Computed values

compound  theory  remark  result
Mo/Cu(110) (single adatom, 3% biaxial compression)  transition-state theory on PBEsol with r²SCAN+rVV10's prefactor  not checked against measurements; the adatom is metastable, as it's lower once it enters or rearranges the surface; the adatom is partly embedded, or the surface buckles under it; the prefactor is assumed, and may be tenfold off  hop frequency per pathway in the easiest direction at 25 °C 2.5e+09 s⁻¹; hop frequency per pathway in the easiest direction at 100 °C 1.2e+10 s⁻¹; hop frequency per pathway in the easiest direction at 250 °C 7.9e+10 s⁻¹; hop frequency per pathway in the easiest direction at 400 °C 2.2e+11 s⁻¹
isolated Cu adatom on one Ir layer pseudomorphic with Ru(0001)  transition-state theory on PBEsol with r²SCAN+rVV10's prefactor  not checked against measurements; the added element's arrangement is assumed; only a scale, as the barrier is under 3 kT  hop frequency per pathway in the easiest direction at 400 °C 2e+11 s⁻¹
Re monomer on W(110)  transition-state theory on r²SCAN+rVV10  this method missed its lab check on barriers  hop frequency per pathway in the easiest direction at 25 °C 2.1e-06 s⁻¹; hop frequency per pathway in the easiest direction at 100 °C 0.0082 s⁻¹; hop frequency per pathway in the easiest direction at 250 °C 100 s⁻¹; hop frequency per pathway in the easiest direction at 400 °C 19000 s⁻¹
isolated Ir adatom on Ti(0001) under 3% biaxial tensile strain  transition-state theory on RPBE with PBEsol's prefactor  not checked against measurements  hop frequency per pathway in the easiest direction at 25 °C 5.8e+07 s⁻¹; hop frequency per pathway in the easiest direction at 100 °C 4.9e+08 s⁻¹; hop frequency per pathway in the easiest direction at 250 °C 5.6e+09 s⁻¹; hop frequency per pathway in the easiest direction at 400 °C 2.2e+10 s⁻¹